With r²SCAN+rVV10, we obtain for a loss peak (mostly the O-H stretch of OH bonded to B) in the infrared difference spectrum (after less before, reacting groups only, field normal to the surface, 20 cm-1 line width) of the step B-O-H* + Hf(NMe2)4 → B-O-Hf(NMe2)3* + HNMe2 (earlier: BCl3 binds at O-H and loses Cl as HCl, then H2O replaces the grafted group's Cl with OH, releasing HCl (twice)) on α-cristobalite SiO<sub>2</sub>(101) surface with 4.9 single silanol groups per nm² (computational cell 1.6 nm² in area) (remark: such values missed their lab check in r2SCAN+rVV10; the product may have lower forms) a harmonic wavenumber of 3809 cm^-1.